thortveitite-type As2Cd2O7(110) slab (space group C2/m, no. 12), film 11.1 angstroms in thickness
functional: PBE+D3
electron affinity: 5.43 eV

Ga3As2P (space group I-4m2), (100) surface, 10.0 Å film
functional: r²SCAN
VBM depth below vacuum: 5.25 eV

InS, sheet
functional: HSE06@PBE
electron affinity: 3.43 eV

zircon-type BiO4V
functional: HSE06
theoretical E_gap: 3.82 eV

hafnium oxide (HfO2), (001)-oriented film, thickness: approx. 10 Å
functional: HSE06@PBE
theoretical E_gap: 5.45 eV

tantalum niobium phosphide (Ta2NbP3) (space group P-62m, no. 189)
functional: PET-OMat-S (machine-learned potential)
cell volume per atom: 16.0 Å³ per atom

W-Mo compound WMo (space group Cmmm, no. 65), (100) surface plane, film 7.9 angstroms in thickness
functional: PBEsol
surface energy σ: 4.03 J m⁻²

TaNbAsP (space group Imm2), (100) surface, 10.1 Å film
functional: PBE
electron work function: 4.62 eV

B19 WIr (space group Pmma), (100) surface, 8.9 Å film
functional: r²SCAN
electron work function: 5.04 eV

GeSi4C (space group Imm2), (010) surface, 5.4 Å film
functional: LDA
theoretical E_gap: 0.00 eV

gallium aluminum oxide (GaAlO3) (space group Pmn21, no. 31), (100) surface plane, film 9.2 angstroms in thickness
functional: MACE-MPA-0 (machine-learned potential)
remark: doubtful: the cells may differ in a second way, such as a distortion that only some of them made, so their differences needn't come from the stated change
surface energy σ: 0.90 J m⁻²

Ca-Mn-Bi compound CaMnBi2 (space group P4/nmm, no. 129)
functional: PBE
remark: not the ground state
theoretical E_gap: 0.00 eV
observed: band gap = 0 eV (a metal, no gap)

B8As4BiSb3 (space group I-4m2)
functional: PBE
theoretical E_gap: 0.77 eV

Cl2Cu2P2W (space group Fmm2, no. 42), 2D form, 4L
functional: PBE+D3(BJ)
cleavage energy: 0.47 J m⁻²

As2O6Pb (space group P-31m, no. 162), substitutional Sn on the As site, 1 in every 6 substituted
functional: mBJ
theoretical largest eigenvalue gap in the neighborhood of the Fermi level: 3.425 eV
theoretical electronic gap between occupied and empty levels: 0.000 eV

Cu2InAlO4 (space group C2/m)
functional: SevenNet-l3i5+D3(BJ) (machine-learned potential)
ΔEf: -1.57 eV atom⁻¹